Computed values

* SrPbTi2O6 in Fm-3m: RPBE formation energy -2.6 eV per atom
* Mg₃Pb₂SnSe₆ in C2/m: revTPSS (remark: doubtful: it includes the strain energy of another functional's geometry) formation energy -0.9 eV per atom